crystal  symmetry  case  method  remark  result
a free-standing (100) film of 6 cation layers cut from antipolar orthorhombic (Pbca) HfO2  -  indexed on a 10.0 × 5.2 × 5.0 Å cell, in-plane lattice relaxed, with areas as cut, bare  r2SCAN+rVV10  not checked against measurements  lower principal in-plane strain from the bulk's lattice (positive if tensile) -0.51 %; higher principal in-plane strain from the bulk's lattice (positive if tensile) 1.08 %; energy gained by relaxing the in-plane lattice 4.2 meV per cation
CoSi₂(111) (bare, Si-Co-Si termination)  -  surface Co atom (bonded to 7 Si, and to Se of the adsorbate; 0.4 Å below the adsorbate-free surface's top heavy atom) beside intact adsorbed H2Se, coverage 0.91 per nm²  PBEsol ΔSCF on r2SCAN+rVV10 geometries  its lab check passed, but had no case like this; at best metastable, as a reacted form is lower  binding energy offset of the cobalt 2p3/2 photoemission peak from the substrate's own peak -0.18 eV
dimer-reconstructed Si(100)-(2×1) surface with each dimer atom capped by one H  -  etch step H2O2(g) → H2O (near the surface, with no covalent bond to it) + O (on its neighbour Si and the site's own Si), with the surface's Si-Si (the named bond) parted (the first reaction of H2O2 near the Si-Si back bond of (*Si)SiF3; once the site has reacted with 2 HF), 1.18 nm² cell  rev-vdW-DF2//r2SCAN+rVV10  not checked against measurements  binding energy of the reactant on the surface before reaction (negative if bound) -0.30 eV; reaction energy relative to the separated reactants -5.32 eV
the gas-phase dissociation CF2=CFCH=CH2 → CF2CFCHCH + H  -  parent molecule: 1,1,2-trifluoro-1,3-butadiene  B2GP-PLYP-D3(BJ)//ωB97X-D3(BJ)  not checked against measurements  BDE(0 K) 4.81 eV
Au₃In₂  #164  r2SCAN structure  r2SCAN + Boltzmann transport with a constant mean free path  this method missed its lab check; the lattice has imaginary phonons at 295 K in one or more functionals; the bands' parts of the mean Hall coefficient nearly cancel, so unequal scattering could change even its sign  apparent carrier conc. n_Hall at 295 K (from magnitude of avg. R_H) 9.98 ×10²² cm⁻³; 295 K Hall mobility per nm of MFP 0.486 cm²/(V s)
rearranged form of amorphous SiO2 with free OH, after adsorbing 5.5 HF per nm²  -  reaction HF(g) → HF(surface, split or whole), 1.45 nm² cell  r2SCAN+rVV10  not checked against measurements; a rebuilt layer, which a real surface needn't reach; its edge-sharing tetrahedra may be unusually reactive; one patch of a glass that a learned potential made  average reaction energy from zero to this coverage -1.25 eV; mean ΔE_rxn from 4.1 nm⁻² up to this coverage -0.71 eV
amorphous indium zinc oxide with an atomic In:Zn ratio of 5:1  -  O atom (bonded to 3 In and 1 Zn at 1.97 to 2.29 Å), defect-free, quenched sample 2  r2SCAN with semicore states  such values missed their lab check; a learned potential made the glass  ¹⁷O QCC (C_Q) 1.96 MHz
initially bare anatase TiO2(101), after adsorbing 1.7 HF per nm²  -  removal of one surface atom as H2O(g), 1.16 nm² cell  rev-vdW-DF2//r2SCAN+rVV10  not checked against measurements; an upper bound  minimum removal energy over the sites sampled, any ligands coming from the surface 1.43 eV
baddeleyite (O₂Zr)  -  interstitial Mn atom  HSE06  a lower state may be missing; this method missed its lab check on levels  E_ZPL (electron capture, initial charge +3) 2.95 eV; structural relaxation energy after a defect of charge +3 captures an electron 1.12 eV; mean energy of the phonons coupled to electron capture by a center of charge +3 63 meV; lower bound to the Huang-Rhys S factor for electron capture at a centre in charge state +3 17.8; classical barrier for nonradiative electron capture in the +3 charge state 0.75 eV; PL band maximum ħω_max for radiative capture of a CBM electron in charge state +3 1.83 eV
a-InGaZnO (In:Ga:Zn = 5:1:6)  -  In atom (neighbours O at 2.03, 2.07, 2.09 and 2.10 Å; nearest metal Zn at 3.23 Å; 2.64 Å from the defect) at interstitial H (charge +1; as a hydroxyl; nearest metals Zn at 2.5 Å, Zn at 2.6 Å, In at 2.6 Å, In at 2.6 Å and In at 2.8 Å)  r2SCAN ΔSCF  not checked against measurements; a learned potential made the glass; without the cell's charged background, about 0.2 eV higher per unit of positive charge  ΔE_B(In 3d) with respect to the pristine-film In average 0.80 eV
gaseous NbCl4(NH2)  -  -  PBE0-D3(BJ)  -  r_min(Nb–Cl), centre to ligand 2.281 angstrom; longest Nb–Cl distance from central atom to ligand 2.318 angstrom; r(Nb-N) between the central atom and the ligand 1.938 angstrom; IAO atomic charge at the Nb centre 1.38 e; q_Bader(Nb), central atom 2.49 e
InGaZnO₄ (amorphous, quench rate = 270 K/ps)  -  Ga atom (neighbours O at 1.84, 1.85 and 1.87 Å; H at 1.65 Å; nearest metal Zn at 3.17 Å; 1.65 Å from the defect) at an O vacancy holding two H (charge +2; as one H on metal and a hydroxyl; the missing O was bonded to 1 In, 1 Ga and 2 Zn; nearest metals Ga at 1.8 Å, In at 2.1 Å, Zn at 2.4 Å, Zn at 2.5 Å and In at 3.5 Å)  r2SCAN  not checked against measurements; a learned potential made the glass; without the cell's charged background, about 0.2 eV higher per unit of positive charge; with the core hole its sign may differ  initial-state contribution to the Ga 1s binding energy shift from the average over Ga atoms in the defect-free film 0.77 eV; initial-state gallium 1s core-electron binding energy minus that of the same atom without the defect 0.60 eV
amorphous gallium zinc oxide with an atomic Ga:Zn ratio of 1:5  -  Zn atom (neighbours O at 1.96, 2.03, 2.04 and 2.07 Å; nearest metal Zn at 3.05 Å; 2.4 Å from the defect) at interstitial H (charge +1; as a hydroxyl; nearest metals Zn at 2.4 Å, Zn at 2.4 Å, Zn at 2.6 Å, Zn at 2.8 Å and Zn at 2.8 Å)  r2SCAN  such values missed their lab check; a learned potential made the glass; includes a lasting rearrangement of the glass  ⁶⁷Zn C_Q 18.5 MHz; quadrupolar asymmetry parameter η_Q 0.69
wurtzite Ga₀.₇₅₀Y₀.₂₅₀N, 180° domain wall, (101̄0) wall plane  -  the zigzag inversion boundary IDB*, one random arrangement of 216 sites  LDA on r2SCAN+rVV10 geometries  not checked against measurements  areal energy density of the domain wall 170 mJ/m²; mean E_b for domain wall motion by one step, wall kept flat 379 mJ/m²
ring-C6 adsorbed on Al/Sc-terminated Al3Sc(111)  -  ring-C6: a ring of bare carbon atoms  rev-vdW-DF2  -  q_Bader(ads) -4.54 e; ΔΦ (after minus before adsorption) at one adsorbate per 1.16 nm² 0.36 eV; top harmonic vibrational frequency of the adsorbed species 1174 cm⁻¹
gaseous MnO2F  -  name: fluorodioxomanganese  ωB97M-V//ωB97X-D3(BJ)  not checked against measurements; unsure, as CCSD(T) disagrees; a ground state's spin is unsure; spin-contaminated  adiabatic ionisation potential (AIP) for forming the rearranged cation 9.30 eV